Calculated properties

compound, space group, system, theory, result
Nb8AsP7, Cmm2, "neutral As-on-P antisite (site 4 of 4), 32-atom cell, from the pure elements", DFT-r2SCAN, formation energy 0.61 eV
FeCo3Pd2, P3m1, "(11-20) surface, 7.8 Å film", vdW-DF2, DOS near EF (about ±0.2 eV) 0.969 states/eV per atom; spin polarization near the Fermi level -66.58 %; highest spin magnetic moment among all atomic sites 2.882 μ_B
CuTbSb2, "P4/nmm, No. 129", -, DFT-r2SCAN, E_f -0.74 eV/atom
Al4InN4Sb, "I-4, No. 82", -, DFT-PBEsol, electron band mass 0.17 m0